PbCdHgSn2S5 in I4mm by PBEsol (remark: doubtful: the cell and its end members may not have kept one structure) => mixing enthalpy with respect to I4/mmm PbCd2Sn2S5 and I4/mmm PbHg2Sn2S5 1.127 meV per atom